DFT results

* Be-ZIF with Br at the 2-position and Cl at the 4- and 5-positions of the linker: PBE-D3 refraction index 1.571, static dielectric constant 2.74, LCD 8.54 angstrom
* LuAlO3 [#161]: r²SCAN, of the electrons alone, at long wavelengths optical refractive index 1.966, birefringence Δn 0.040; vs lab value: LuAlO3 (Pnma): refractive index 1.94 (298 K, Ce-activated)
* Zn-ZIF with Cl at the 2-position and H at the 4- and 5-positions of the linker: PBE-D3 refraction index 1.352, static dielectric constant 2.08, density (calc.) 1.07 g/cm³
* TON-framework SiGeO4 containing 3 –CH2– bridges: the DFT code (rVV10) refraction index 1.569, static dielectric constant 4.34, density (calc.) 2.50 g/cm³
* Cd-ZIF with H at the 2-position and F at the 4- and 5-positions of the linker: PBE-D4 refraction index 1.262, density (calc.) 1.05 g/cm³
* Zn ZIF with CH3 at position 2 and Br at 4 and 5: PBE-D3 refraction index 1.525, static dielectric constant 2.74, LCD 8.74 angstrom
* Mg-ZIF with F at the 2-, 4- and 5-positions of the linker: the DFT code (rVV10) refraction index 1.259, static dielectric constant 1.88, density (calc.) 1.03 g/cm³